HfTi3C3Si (R3m), +0.5% uniaxial strain along [0001]; hybrid DFT (HSE06); DOS near E_F (about ±0.2 eV) 0.248 states/eV per atom; strain energy per atom 0.315 meV per atom; uniaxial stress σ (positive in tension) 1.639 GPa
Sn₂PtTe₆ (tin platinum telluride) (P3̄m1), (101̄0) plane strained biaxially by -3.6%; SOGGA; DOS near E_F (about ±0.2 eV) 0.453 states/eV per atom
VRh intermetallic (Cmmm), (001)-plane biaxial strain: -3%, cell clamped out of plane; DFT (r2SCAN); DOS near E_F (about ±0.2 eV) 0.522 states/eV per atom; avg. Fermi velocity v_F 3.304 10⁵ m/s; strain energy per atom 50.73 meV per atom; average in-plane normal stress (+ tensile, − compressive) -21.39 GPa
Sc₃Pd₂Ag intermetallic (P4/mmm); DFT-PBEsol; DOS near E_F (about ±0.2 eV) 0.757 states/eV per atom
MgLa₂CrO₆ (magnesium lanthanum chromium oxide) (R3̄); MS1; DOS near E_F (about ±0.2 eV) 0.481 states/eV per atom; spin polarization P close to the Fermi level 100 %; highest spin magnetic moment among all atomic sites 1.982 μB
In₇Te (indium telluride) (Fm3̄m), [111] axis strained uniaxially by +1.6%; optB88-vdW (remark: doubtful: the k-mesh, or the interpolation on it, may be too coarse); DOS near E_F (about ±0.2 eV) 0.388 states/eV per atom
MoP (P-6m2); MS1; DOS near E_F (about ±0.2 eV) 0.371 states/eV per atom; avg. Fermi velocity v_F 6.443 10⁵ m/s
Sc₄RuRh intermetallic (I422), P = 4 GPa; hybrid DFT (HSE06); DOS near E_F (about ±0.2 eV) 0.710 states/eV per atom; Hill-averaged shear modulus G_H 25.55 GPa; E_Hill 71.39 GPa; C11 180.0 GPa; C12 111.8 GPa; C13 59.01 GPa
Ti₃NbC₂N₂ (R3m); DFT (r2SCAN); DOS near E_F (about ±0.2 eV) 0.358 states/eV per atom
CaPdAu (Imma), on the lattice of CaPdCu; DFT-PBEsol; DOS near E_F (about ±0.2 eV) 0.271 states/eV per atom
RuIrO₄ (ruthenium iridium oxide) (Cmmm), [010] axis strained uniaxially by +3%; DFT-PBEsol; DOS near E_F (about ±0.2 eV) 0.501 states/eV per atom; strain energy per atom 11.75 meV per atom; uniaxial stress σ (positive in tension) 12.09 GPa
SrPd₅Ga₂ intermetallic (Immm), (100) plane strained biaxially by +2.4%; DFT-PBEsol; DOS near E_F (about ±0.2 eV) 0.314 states/eV per atom; strain energy per atom 10.68 meV per atom; average in-plane normal stress (+ tensile, − compressive) 3.829 GPa